Simulation summary

Cu2Au3Al2 [C2/m] by r2SCAN -> absorption cross section per unit volume of a small sphere in water from 400 to 700 nm 19 μm²/μm³, absorption cross section per unit volume of a small sphere in water from 700 to 1350 nm 3.1 μm²/μm³
YNiGa3 [Pnma] by r2SCAN -> average volume per atom 17.1 Å3/atom